DFT results

Ta2ZrSi6 (space group #21) by PET-OMat-S (machine-learned potential) -> E_f -0.48 eV per atom
c-Zr3N4, (110) plane strained biaxially by -0.5% by r²SCAN+D3(BJ) -> E_strained − E_unstrained 0.729 meV atom⁻¹, mean biaxial stress (tension positive) -2.158 GPa